| crystal | symmetry | case | theory | remark | result |
|---|---|---|---|---|---|
| pristine (110) facet of Nb | - | ordered monolayer of the thiol C10H5F17S (R-SH → RS* + ½ H2, R = 1H,1H,2H,2H-perfluorodecyl) | r²SCAN+rVV10 on rev-vdW-DF2 geometries | not checked against measurements; a small difference, which magnifies errors | incremental reaction energy per added molecule (2.61 → 3.26 nm⁻², negative if exothermic) -4.0 eV; incremental reaction energy per added molecule (3.26 → 3.72 nm⁻², negative if exothermic) -3.8 eV |
| H$_{3}$PO$_{4}$ attack on the Si-O bond of Si(OH)$_{2}$-O in the Si(OH)$_{2}$O(SiH$_{2}$O)$_{4}$ ring, a cluster model of SiO$_{2}$, in water with H$_{3}$O⁺ present | - | 3 additional explicit water molecules, 1 M preassociated etchant, associative pathway | ωB97M-V/C-PCM//B3LYP-D4 | this method missed its lab check; in ωB97M-V/SMD it lies below a neighboring minimum, so is no barrier from that side; the vibrations don't confirm a saddle | relative Gibbs energy of TS3 (Si-O scission, 25 °C, separated reactants = 0) 66.8 kJ mol⁻¹ |
| zinc-blende gallium monophosphide | F-43m | interstitial zinc (Zn$_{\mathrm{i}}$) diffusion, path: the lowest for long-range travel, charge 0 | DFT (PBEsol) | not checked against measurements | barrier height for migration 1.00 eV |
| MgO | Fm-3m | Ga on Mg's site, net spin 0 μB at charge +1 and 1 μB at charge 0 | HISS | one charge is never the lowest (negative U); this method missed its lab check | ε(+/0) − E$_{v}$ 6.82 eV; E$_{c}$ − ε(+/0) 0.99 eV |
| bare NiSi(010), in the setting Pnma, whose b is the shortest axis | - | I atom (bonded to H, and to Ni of the surface) of intact adsorbed HI, coverage 0.89 per nm² | RPBE ΔSCF on r²SCAN+rVV10 geometries | its lab check passed, but had no case like this; the thin slab distorts; the surface is metastable, as it has a lower form; at best metastable, as a reacted form is lower | I 3d5/2 core-level binding energy relative to E$_{F}$ (calibrated against one experimental peak) 620.82 eV |
| beta-Si3N4 | P63/m | C on Si's site next to Hf on Si's site, net spin 0 μB at charge -2 and 1 μB at charge -3 | DD-r²SCAN | it has rearranged away from the named sites; such barriers missed their lab check, and real ones can be far lower | Marcus barrier for electron capture in charge state -2 0.18 eV |
| reaction MoCp2* + H* → Mo(Cp)* + CpH* on Mo/N-terminated β-Mo2N(001) | - | - | harmonic transition-state theory on optB88-vdW//rev-vdW-DF2 | the same calculation in rev-vdW-DF2 missed its lab check on barriers; an adsorbate's ring lies on the surface, and has nearly left its metal; a lower path, on which other bonds change too, may exist; only an estimate, as no saddle converged | log10 k$_{fwd}$ (s⁻¹ per site, unit coverages) at 200 °C -10.8; log10 k$_{fwd}$ (s⁻¹ per site, unit coverages) at 300 °C -6.4; log10 k$_{fwd}$ (s⁻¹ per site, unit coverages) at 400 °C -3.3 |
| single Au atom on suspended single-layer 1T-HfSe$_{2}$ with one V_Se in the top face | - | - | r²SCAN+rVV10 | this method missed its lab check | energy at the top of the pass-through path measured from the adatom state on the pristine monolayer 0.59 eV |